Relaxed structures from a DFT study of amorphous Ta45Ti30N25; melt-quenched

They can include metastable forms, forms that only their symmetry keeps from distorting, and reference structures, such as a clean host or a free molecule. Many lattices were held, and may come from another functional. Learned potentials proposed many of the starting structures, and made any amorphous part.

A cell of the glass (35 N, 63 Ta and 42 Ti atoms), relaxed in PBEsol with its volume free:
140
Lattice="12.5907 0 0 0 12.5907 0 0 0 12.5907" pbc="T T T"
N 8.689 8.708 0.074
Ti 11.001 11.506 0.061
N 2.396 9.14 0.203
Ta 3.476 0.509 0.35
N 0.571 4.885 0.422
Ta 5.375 6.136 0.448
Ti 0.753 0.312 0.643
Ta 4.35 3.27 0.623
Ti 10.967 1.972 0.755
Ti 6.904 8.938 0.793
N 9.066 11.619 0.783
Ta 7.918 2.312 1.001
Ta 4.308 9.055 0.959
Ti 0.883 3.064 1.248
Ti 9.267 4.279 1.169
Ti 9.144 7.02 1.308
N 3.744 5.149 1.464
N 11.566 0.261 1.618
Ti 11.516 5.406 1.613
N 5.861 10.553 1.57
Ti 7.305 12.029 1.629
Ta 1.873 10.524 1.725
Ti 1.747 7.895 1.824
Ta 9.367 9.862 1.778
Ti 11.649 8.28 2.027
N 2.435 12.428 2.14
Ta 1.74 5.382 2.169
Ta 6.77 4.52 2.271
Ti 9.668 0.377 2.548
Ta 5.581 1.751 2.573
Ta 4.48 11.781 2.598
N 7.705 1.116 2.72
Ta 2.643 1.764 2.742
Ta 11.936 11.096 2.72
Ti 4.386 6.704 2.761
N 10.612 6.799 2.888
Ta 7.081 7.195 3.123
N 5.34 8.45 3.055
Ta 12.4 1.21 3.369
Ta 4.085 4.032 3.41
N 10.839 9.54 3.441
Ta 6.83 9.993 3.429
Ta 11.019 3.387 3.625
Ta 3.487 9.293 3.639
Ta 9.211 5.476 3.789
Ta 8.292 2.772 3.87
Ti 9.546 8.196 4.181
N 10.974 12.441 4.151
Ta 1.234 3.853 4.296
Ta 2.024 11.833 4.265
Ta 12.15 6.236 4.351
Ta 6.969 0.156 4.5
Ta 9.584 10.955 4.523
Ta 2.452 6.944 4.601
Ti 0.439 9.166 4.606
N 7.527 8.401 4.845
Ta 6.302 5.272 4.93
Ta 3.856 1.404 5.02
N 11.942 4.241 5.237
Ta 5.403 8.09 5.28
Ta 4.681 11.189 5.25
Ta 10.172 1.238 5.497
N 8.007 1.68 5.647
Ti 12.258 11.782 5.563
N 1.419 5.518 5.676
Ta 5.948 2.837 5.772
Ti 1.081 1.682 5.947
N 1.366 10.664 5.907
Ta 3.423 4.651 5.954
Ti 7.452 9.977 6.143
Ta 10.348 4.984 6.309
Ti 2.866 9.295 6.371
N 6.337 11.723 6.359
N 6.129 6.614 6.561
Ti 8.105 7.053 6.558
Ti 10.891 7.879 6.73
Ti 0.812 7.142 6.818
Ti 7.96 0.064 7.013
Ti 8.371 3.174 6.95
Ti 0.523 4.254 7.016
Ta 2.472 12.184 7.219
Ta 5.263 0.712 7.33
N 12.401 2.263 7.343
Ta 10.041 10.715 7.269
Ta 0.349 10.07 7.601
Ta 3.442 2.733 7.74
Ta 5.75 4.999 7.788
N 9.774 6.439 7.819
Ta 11.886 0.227 7.942
Ta 5.223 10.687 7.929
N 1.749 8.505 8.002
Ta 5.53 7.922 8.117
N 0.941 5.933 8.38
N 11.196 9.187 8.353
Ta 10.855 2.956 8.48
Ti 2.92 6.804 8.499
Ti 1.127 1.964 8.895
N 8.746 2.745 8.924
Ti 11.55 5.728 8.929
Ta 7.761 9.78 8.869
Ta 8.489 5.061 9.003
Ti 6.748 2.511 9.153
Ti 9.829 7.97 9.227
Ta 2.979 9.689 9.189
Ta 9.309 0.462 9.264
Ti 0.2 8.19 9.534
Ta 1.702 4.55 9.646
N 6.311 4.544 9.751
N 4.075 7.884 9.755
Ta 6.7 12.151 9.813
Ta 3.903 0.389 9.855
Ti 11.064 10.624 9.865
Ti 1.112 11.86 9.915
N 10.494 4.389 10.018
N 4.666 11.073 10.118
Ta 4.396 3.558 10.252
Ti 5.297 6.323 10.371
N 11.28 7.132 10.466
Ta 5.574 9.276 10.606
Ti 11.591 1.003 10.784
N 10.08 11.982 10.894
Ta 9.291 2.929 10.963
Ti 7.802 7.509 11.225
Ti 1.987 2.159 11.384
Ta 12.188 3.857 11.352
Ta 9.969 5.784 11.449
Ti 2.798 7.789 11.367
N 4.022 1.916 11.47
Ti 8.513 10.445 11.461
Ti 3.06 10.747 11.642
Ta 6.081 1.517 11.712
Ta 7.057 4.418 11.705
Ti 10.558 8.523 11.852
Ti 8.784 0.447 12.023
Ta 0.157 6.67 11.962
N 5.829 7.827 12.03
Ta 0.5 9.637 11.965
N 0.137 2.003 12.236
Ta 2.56 5.128 12.156
Ta 5.514 11.436 12.304

A cell of the glass (35 N, 63 Ta and 42 Ti atoms), relaxed in PBEsol with its volume free:
140
Lattice="12.615 0 0 0 12.615 0 0 0 12.615" pbc="T T T"
Ti 1.991 2.116 0.195
Ti 11.986 1.145 0.336
N 11.335 10.1 0.338
Ta 4.71 10.89 0.398
Ta 1.458 7 0.456
N 8.919 4.937 0.748
N 1.207 0.4 0.782
N 10.131 0.898 0.827
Ta 5.321 1.354 0.835
Ta 4.454 7.776 0.839
Ta 7.445 11.173 0.787
N 3.827 2.962 1.074
Ti 8.242 1.177 1.235
Ta 2.246 9.55 1.337
Ta 0.221 11.28 1.268
Ti 10.157 11.484 1.38
N 6.901 2.725 1.49
Ta 12.539 3.948 1.568
Ta 2.667 4.695 1.581
Ta 7.361 6.317 1.635
Ti 5.501 4.139 1.722
Ti 10.341 6.155 1.684
Ta 2.943 12.325 1.683
Ta 11.895 8.684 1.96
Ta 6.6 9.248 2.343
Ti 8.605 3.728 2.382
N 1.306 8.011 2.397
Ti 0.795 1.255 2.772
Ti 10.588 1.614 2.76
Ta 3.476 2.155 2.94
N 6.016 5.455 3.084
Ta 0.475 6.254 3.124
Ti 3.119 7.283 3.125
N 7.889 7.779 3.079
N 8.654 1.646 3.197
Ta 5.301 12.404 3.224
N 12.22 2.882 3.324
Ta 9.327 9.344 3.325
Ti 4.053 10.067 3.318
Ti 6.651 2.027 3.394
Ti 8.112 12.149 3.414
N 9.936 11.467 3.471
N 2.348 5.519 3.659
Ta 11.822 10.738 3.873
Ti 10.865 4.424 3.968
Ti 6.026 7.178 4.044
Ta 4.249 4.784 4.141
N 5.626 9.195 4.182
Ta 1.339 3.782 4.258
Ta 1.328 8.955 4.335
Ta 1.942 11.727 4.27
Ta 8.825 6.734 4.58
Ta 7.054 4.465 4.742
Ta 11.487 7.511 4.84
N 3.233 3.034 4.851
N 4.225 6.761 4.936
N 3.114 10.214 5.114
Ta 9.021 2.067 5.269
Ta 11.828 2.323 5.26
Ta 7.144 9.946 5.317
Ta 4.915 1.976 5.439
N 6.949 2.347 5.404
N 10.476 5.734 5.417
Ti 4.297 8.622 5.592
Ta 9.74 11.847 5.625
Ti 2.209 1.395 5.682
Ti 2.306 6.366 5.753
Ta 7.023 0.202 5.917
Ti 12.488 0.025 5.962
Ti 4.437 11.677 6.135
Ta 9.87 9.003 6.293
N 10.611 0.914 6.479
Ti 12.014 5.037 6.507
Ti 9.111 4.755 6.623
Ta 12.263 10.179 6.581
Ti 3.148 3.855 6.695
Ti 5.148 6.019 6.682
N 6.423 11.084 6.928
Ta 7.561 7.581 6.998
Ta 2.272 9.977 6.986
Ta 6.661 3.353 7.347
Ta 0.288 7.752 7.432
N 8.705 2.819 7.546
N 3.308 5.749 7.522
Ti 0.828 2.777 7.606
Ta 10.753 2.558 7.816
Ti 5.55 9.518 7.851
Ti 4.221 1.618 8.009
N 10.504 4.711 8.006
Ta 8.36 10.623 7.997
Ta 1.364 0.026 8.24
N 9.134 8.464 8.186
Ti 2.997 7.611 8.399
Ti 11.083 12.143 8.379
Ti 1.668 5.192 8.594
Ta 6.151 12.394 8.567
Ti 8.489 1.177 8.725
Ti 9.828 6.507 8.827
Ta 3.576 11.316 9.003
Ta 4.365 4.719 9.086
Ta 7.024 5.631 9.053
Ta 0.733 10.053 9.291
N 10.385 1.136 9.39
Ti 10.718 9.129 9.392
Ti 9.037 3.889 9.544
Ti 11.792 4.713 9.49
N 9.992 10.993 9.488
N 0.748 3.547 9.61
Ti 7.922 8.399 9.766
N 0.062 12.13 9.827
Ta 2.299 2.296 9.886
N 4.286 2.532 9.871
Ta 6.276 2.746 9.908
Ti 5.199 7.608 9.868
Ta 0.754 7.218 10.11
Ta 12.214 1.737 10.283
Ta 5.813 10.403 10.482
N 8.157 2.231 10.559
N 10.258 5.314 10.637
N 6.912 6.927 10.718
Ta 4.341 0.557 10.95
Ta 8.542 10.892 10.908
Ti 2.997 9.184 11.128
N 3.783 11.093 11.095
Ta 3.231 6.273 11.167
Ti 11.354 11.331 11.18
Ta 7.023 0.477 11.305
Ti 9.651 1.192 11.39
Ta 1.621 12.058 11.382
Ta 1.117 4.468 11.518
Ta 8.662 6.187 11.623
Ta 4.07 3.488 11.744
Ta 5.802 5.547 11.795
Ta 11.521 6.546 11.889
Ti 0.18 9.202 11.86
Ti 10.587 3.926 12.183
Ta 6.74 8.462 12.236
N 12.562 2.899 12.264
Ta 7.626 3.501 12.303
Ta 9.693 8.837 12.54

A cell of the glass (35 N, 63 Ta and 42 Ti atoms), relaxed in PBEsol with its volume free:
140
Lattice="12.6245 0 0 0 12.6245 0 0 0 12.6245" pbc="T T T"
Ta 7.375 0.275 0.042
Ti 9.975 11.475 0.006
Ta 4.935 2.063 0.185
Ta 4.948 9.507 0.176
Ta 9.504 8.957 0.35
Ta 1.956 8.273 0.359
Ti 3.042 4.3 0.547
N 8.593 1.97 0.641
N 5.59 7.405 0.597
Ti 6.322 5.362 0.702
N 0.512 6.916 1.035
Ti 2.341 1.367 1.134
Ta 9.759 3.792 1.19
Ta 9.403 6.496 1.243
Ti 7.4 10.491 1.255
N 10.999 10.134 1.382
Ti 4.61 11.955 1.447
Ta 12.277 5.062 1.485
N 6.003 0.927 1.637
N 3.773 2.859 1.757
Ti 9.586 0.714 1.904
Ti 7.308 2.515 2.055
Ta 4.203 7.147 2.195
Ta 7.027 7.867 2.167
Ta 11.973 8.407 2.242
Ti 12.034 11.66 2.286
Ta 12.474 2.057 2.405
Ti 2.309 9.66 2.396
N 6.015 6.067 2.745
Ti 1.608 6.526 2.749
N 11.35 3.745 2.821
Ti 9.559 10.279 2.815
N 3.626 11.155 2.908
Ti 5.048 4.312 3.031
Ti 7.035 12.49 3.046
Ti 4.715 1.63 3.109
Ti 2.446 3.214 3.229
N 11.024 0.725 3.27
N 8.408 1.394 3.39
Ti 5.31 9.883 3.387
Ti 2.155 12.606 3.387
Ta 7.732 5.117 3.504
N 1.028 8.265 3.612
Ti 10.547 5.359 3.767
Ti 10.111 2.59 4.001
Ta 9.382 7.663 4.057
N 3.18 1.515 4.364
Ta 0.568 10.123 4.519
Ta 0.19 4.205 4.564
Ta 5.723 7.102 4.636
Ta 9.381 0.033 4.749
Ta 7.12 2.168 4.806
Ta 2.864 8.099 4.785
Ta 12.043 0.167 4.929
Ta 3.169 10.65 4.894
N 9.071 5.811 5.005
Ti 12.368 7.478 5.046
N 5.124 11.253 5.014
N 2.107 3.81 5.227
Ti 3.294 5.463 5.213
Ti 1.376 1.85 5.327
Ta 7.703 9.204 5.346
Ta 10.569 10.09 5.375
N 10.943 3.988 5.453
Ti 4.079 0.266 5.733
N 8.702 10.98 5.678
Ta 6.855 11.922 5.765
Ti 3.8 2.829 5.919
Ta 6.028 4.418 5.973
Ta 9.018 4 6.236
N 12.309 11.046 6.165
Ta 7.838 6.465 6.491
N 6.404 7.994 6.524
Ta 5.18 9.687 6.506
N 0.286 0.926 6.721
Ti 1.52 11.858 6.661
N 7.348 2.868 6.795
Ti 11.509 5.53 6.752
Ta 11.568 2.549 6.898
Ti 1.453 7.009 7.109
Ti 1.616 4.198 7.177
N 12.064 7.435 7.159
N 2.965 5.736 7.32
Ta 4.622 7.077 7.261
Ta 8.855 1.317 7.403
Ta 6.009 1.409 7.418
Ta 10.058 8.172 7.433
Ta 0.002 9.446 7.49
Ta 2.703 9.382 7.625
Ta 11.505 12.241 7.731
Ta 8.938 10.934 7.805
Ti 4.35 4.456 8.046
Ti 1.68 1.485 8.117
N 2.963 3.027 8.091
Ti 7.258 8.535 8.401
Ta 6.301 11.198 8.432
N 10.678 1.37 8.534
Ti 3.6 11.975 8.524
Ta 7.268 3.712 8.738
Ta 9.574 5.584 8.661
Ti 12.333 4.325 9.084
N 9.127 9.309 9.088
N 5.428 0.304 9.18
Ta 12.169 7.02 9.314
Ta 4.291 2.038 9.356
Ti 2.824 6.291 9.351
Ta 9.72 2.945 9.586
Ti 6.112 6.324 9.648
Ta 0.898 11.475 9.654
Ta 4.787 8.967 9.803
Ta 7.363 0.792 9.909
Ti 10.984 9.912 9.852
Ta 12.289 1.7 9.963
Ti 2.147 3.67 10.048
Ti 10.083 12.603 10.063
Ta 1.65 8.708 10.249
N 2.912 11.713 10.334
Ta 9.475 7.747 10.407
N 6.718 4.612 10.614
Ti 7.763 10.417 10.753
Ta 4.807 4.182 10.915
Ta 2.337 1.084 10.996
Ta 4.947 12.07 11.068
N 3.021 5.18 11.183
Ta 8.437 5.44 11.288
Ta 11.151 4.868 11.436
N 3.331 9.032 11.484
N 9.489 3.614 11.629
Ta 7.475 2.936 11.692
Ta 1.211 5.929 11.73
Ta 4.082 6.888 11.83
Ta 7.018 7.86 11.802
Ti 10.245 1.729 12.065
Ta 11.734 7.548 12.122
Ta 2.496 11.054 12.225
Ti 12.595 0.227 12.362
Ta 0.497 2.998 12.401
Ta 12.46 10.107 12.424
N 6.121 11.197 12.534
N 3.641 0.331 12.572
